First-principles data

We ran MS0 on a Pb substitutional on Y (Pb$_{\mathrm{Y}}$) (6-fold site) in X2-yttrium orthosilicate in C2/c (1 out of 8) (remark: doubtful: it includes the strain energy of another functional's geometry) and found that its substitutional energy is 8.17 eV.
We ran HSE06 on a Si substitutional on Sb (Si$_{\mathrm{Sb}}$) in Cs$_{2}$SnSb$_{2}$ in C2/c (1 out of 12) and found that its substitutional energy is 1.71 eV.
When a Li substitutional on Nb (Li$_{\mathrm{Nb}}$) in Nb$_{3}$Rh in Pm$\bar{3}$n (1 out of 24) is calculated with r2SCAN, the substitutional energy is 1.36 eV.
When Ga substituting for Sn in SrIn2SnO6 in R3 (1 in 4) is calculated with PBEsol+D3(BJ) (remark: doubtful: it includes the strain energy of another functional's geometry), the substitutional energy is 2.21 eV.
We ran MACE-MPA-0 (machine-learned potential) on Sb substituting for S (site 1 of 3) in La3NiInS7 in P63 (1 in 14) (remark: not the ground state) and found that its substitutional energy is 3.19 eV.
When a Li substitutional on Al (Li$_{\mathrm{Al}}$) in tetragonal Pt$_{3}$Al in P4/mbm (1 out of 8) is calculated with SG4 (remark: doubtful: it includes the strain energy of another functional's geometry), the substitutional energy is 1.54 eV.
When a Zr substitutional on vanadium (Zr$_{\mathrm{V}}$) in VSiSb in P4/nmm (1 out of 8) is calculated with r2SCAN, the substitutional energy is -0.35 eV.
We ran r2SCAN+rVV10 on a Ge substitutional on Si (Ge$_{\mathrm{Si}}$) (4-fold site) in Zr$_{2}$NiSi$_{2}$ in C2/m (1 out of 12) and found that its substitutional energy is 0.35 eV.
When an In substitutional on Sn (In$_{\mathrm{Sn}}$) in Ni$_{10}$Sn$_{3}$ in P6$_{3}$/m (1 out of 6) is calculated with HSE06, the substitutional energy is 0.46 eV.
When an As substitutional on S (As$_{\mathrm{S}}$) (site 3 of 4) in RbNbS$_{3}$ in Cm (1 out of 18) is calculated with HSE06, the substitutional energy is 1.79 eV.
We ran PET-OMat-S (machine-learned potential) on a Se substitutional on As (Se$_{\mathrm{As}}$) (site 2 of 3) in ordered InAs$_{0.875}$Sb$_{0.125}$ in R3 (1 out of 14) and found that its substitutional energy is -0.68 eV.
When a Cd substitutional on Ga (Cd$_{\mathrm{Ga}}$) (site 1 of 8) in ordered GaTe$_{0.125}$Se$_{0.5}$S$_{0.375}$ in P3m1 (1 out of 24) is calculated with rVV10, the substitutional energy is 0.57 eV.
We ran MACE-MPA-0 (machine-learned potential) on In substituting for Hf in Hf2S in P63/mmc (1 in 16) and found that its substitutional energy is 1.22 eV.
When a F substitutional on O (F$_{\mathrm{O}}$) in La$_{5}$Si$_{3}$O in P6$_{3}$/mcm (1 out of 4) is calculated with HSE06, the substitutional energy is 0.11 eV.
When F substituting for S (site 3 of 6) in HfTaSnS6 in P3m1 (1 in 24) is calculated with HSE06+D3(BJ), the substitutional energy is -1.23 eV.
We ran TM on La substituting for Sc in Sc3O in R-3c (1 in 24) (remark: doubtful: it includes the strain energy of another functional's geometry) and found that its substitutional energy is 0.78 eV.
We ran optPBE-vdW on a Si substitutional on Ge (Si$_{\mathrm{Ge}}$) (4-fold site) in ordered LaZn$_{2}$Sn$_{0.5}$Ge$_{1.5}$ in C222 (1 out of 9) (remark: doubtful: it includes the strain energy of another functional's geometry) and found that its substitutional energy is 0.35 eV.
When a Cd substitutional on Sc (Cd$_{\mathrm{Sc}}$) (site 2 of 5) in Mg$_{3}$Sc$_{12}$Zr in P4/mmm (1 out of 24) is calculated with N12 (remark: doubtful: it includes the strain energy of another functional's geometry), the substitutional energy is 0.06 eV.
When an Au substitutional on Ir (Au$_{\mathrm{Ir}}$) in RuIr in I4$_{1}$/amd (1 out of 16) is calculated with PBEsol (remark: doubtful), the substitutional energy is 1.25 eV.
When a Zn substitutional on Al (Zn$_{\mathrm{Al}}$) (next to 6 Al, 2 Nb, 2 Ti and 2 W) in TiNbWAl$_{5}$ in P4/mmm (1 out of 20) is calculated with PBEsol, the substitutional energy is 0.16 eV.
We ran MACE-MPA-0 (machine-learned potential) on a B substitutional on P (B$_{\mathrm{P}}$) (9-fold site) in Mn$_{3}$Ru$_{3}$ZnP$_{4}$ in P$\bar{6}$m2 (1 out of 12) and found that its substitutional energy is 1.19 eV.
We ran HSE06 on a Bi substitutional on Te (Bi$_{\mathrm{Te}}$) (site 3 of 4) in Nb$_{2}$MoSe$_{2}$Te$_{4}$ in P3m1 (1 out of 16) (remark: doubtful: it includes the strain energy of another functional's geometry) and found that its substitutional energy is 0.93 eV.
When an Al substitutional on Pt (Al$_{\mathrm{Pt}}$) in V$_{7}$Pt in Im$\bar{3}$m (1 out of 4) is calculated with PBEsol, the substitutional energy is 1.36 eV.
We ran r2SCAN on a Ti substitutional on Ir (Ti$_{\mathrm{Ir}}$) in K$_{2}$NaIrH$_{6}$ in Fm$\bar{3}$m (1 out of 4) (remark: doubtful: the run may have ended in a false, metastable or unconverged electronic or spin state) and found that its substitutional energy is 2.15 eV.